We ran r2SCAN+rVV10 on 180° domain wall on (010) in ferroelectric orthorhombic Pca2_1 Hf0.5Zr0.5O2 with Zr substituted for Hf at the wall (tetragonal pattern preserved, polar layers aligned, layered cation order alternating along c, ε = -1% biaxial ⊥ polar axis, q = 0, site (0, 0, 0) in the non-polar parent cell, 53 Å² of wall per defect) and found that its shortest bond of Zr (at its best place at the wall) is 2.03 Å, its Bader charge of Zr (at its best place at the wall) is 2.69 e, its shortest bond of Zr (in its preferred domain) is 2.03 Å and its Bader charge of Zr (in its preferred domain) is 2.69 e.